At the Stillinger-Weber (force field) level, Cd2HgS2Te (Imm2) (+1.5% biaxial strain in the (010) plane) shows a volume of 28.1 Å³ per atom.
At the r²SCAN+SOC level, Ba4Ag3AuSb4 (C2) (remark: doubtful: it includes the strain energy of another functional's geometry) shows a formation energy of -0.92 eV per atom.
At the DFT (PBEsol) level, Hg6S3Se2Te (R3m) shows a bulk modulus of 52 GPa.
At the SCAN level, Cs2PdSe2 (Immm) shows a hole mass (harmonic mean over directions) of 1.214 m_e.